Calculated properties

DD-RSH-CAM predicts that BaAlBSnO$_6$ [R3] has a computed bandgap of 7.05 eV.

DFT-LDA predicts that CaCu$_2$Zn$_2$B [P4/mmm] has a computed bandgap of 0.00 eV.